First-principles data

We ran r²SCAN on Cl on Si's site near Si on Zr's site in orthorhombic Si<sub>2</sub>Zr in Cmcm (remark: another form has nearly the same energy) and found that its Cl offset from the closest perfect-lattice Si site is 0.20 angstrom.